| formula | space group | system | functional | remark | substitution energy [eV] |
|---|---|---|---|---|---|
| Al₆Ge₅ | R3̄c | substitutional Cl on the Al site, on 1 of 24 sublattice sites | PBEsol | - | 0.22 |
| WOCl4 | I4 | V substituting for W, 1 in 5 | rev-vdW-DF2 | - | 0.97 |
| Zr₈C₅N₃ | R3̄m | substitutional S on the C site (site 2 of 3), on 1 of 10 sublattice sites | LDA | doubtful: it includes the strain energy of another functional's geometry | -0.60 |
| Cu₆Ag | I4/mmm | substitutional Zn on the Ag site, on 1 of 5 sublattice sites | HSE06 | - | -0.50 |
| Pt₃Ta₂S₂Se₈ | P1̄ | substitutional Nb on the Ta site, on 1 of 4 sublattice sites | r2SCAN+rVV10 | doubtful: it includes the strain energy of another functional's geometry | -0.20 |
| GaZr₄C₂P | P6̄m2 | substitutional Sn on the Ga site, on 1 of 4 sublattice sites | r²SCAN | - | -0.44 |
| SC16 gallium(III) arsenide | Pa3̄ | substitutional Br on the As site, on 1 of 16 sublattice sites | r²SCAN | - | 0.57 |
| VIr3 | Pm-3m | As substituting for Ir, 1 in 24 | PBEsol | - | 1.45 |
| Ag2HgSiS2Se2 | C2 | As substituting for Se, 1 in 8 | MACE-MPA-0 (machine-learned potential) | - | 0.92 |
| ScSCl | Pmmn | substitutional Sn on the Sc site, on 1 of 8 sublattice sites | r2SCAN+D3(BJ) | - | 5.26 |
| α-PbO2 | Pbcn | Cr substituting for Pb, 1 in 8 | r²SCAN | doubtful | -2.36 |
| YScN2 | Pmm2 | C substituting for N (site 6 of 8), 1 in 16 | r²SCAN | - | 4.11 |
| Y₂S₂Se | Immm | substitutional P on the S site, on 1 of 14 sublattice sites | LDA | doubtful: it includes the strain energy of another functional's geometry | 3.47 |
| Ca2SnO4 | Pbam | V substituting for Ca, 1 in 8 | TM | doubtful: it includes the strain energy of another functional's geometry | 3.32 |
| Cs2PdSb2 | C2/c | Ir substituting for Pd, 1 in 6 | LDA | doubtful: it includes the strain energy of another functional's geometry | 1.72 |
| MgB4 | Pnma | Ta substituting for Mg, 1 in 8 | PBEsol | - | 2.39 |
| Cd3ZnS4 | R3m | Hg substituting for Zn, 1 in 4 | PET-MAD-S 1.6 (machine-learned potential) | - | 1.34 |
| Al₃Ga₂InSb₆ | Cm | substitutional Ge on the Ga site (site 2 of 2), on 1 of 6 sublattice sites | BLYP | doubtful: it includes the strain energy of another functional's geometry | 0.73 |
| MnW₂Ti | F4̄3m | substitutional Fe on the Mn site, on 1 of 8 sublattice sites | HSE06 | doubtful: it includes the strain energy of another functional's geometry | -0.57 |
| Ti5Cu | Cmmm | Li substituting for Cu, 1 in 6 | r²SCAN | - | 1.27 |
| double perovskite lanthanum zinc titanate | - | substitutional S on the O site (site 3 of 3), on 1 of 24 sublattice sites | MACE-MPA-0 (machine-learned potential) | - | 3.63 |
| CuSr₂Ba | R3m | substitutional K on the Sr site (site 2 of 2), on 1 of 14 sublattice sites | mBEEF | doubtful: it includes the strain energy of another functional's geometry | 0.74 |
| ordered Ga₀.₇₅Al₀.₂₅P₀.₇₅As₀.₂₅ | Pmm2 | substitutional Te on the P site (site 3 of 6), on 1 of 12 sublattice sites | r2SCAN+D3(BJ)-ATM | - | 1.72 |
| RaAs₃ | C2/m | substitutional K on the Ra site, on 1 of 8 sublattice sites | PET-MAD-S 1.6 (machine-learned potential) | - | 1.04 |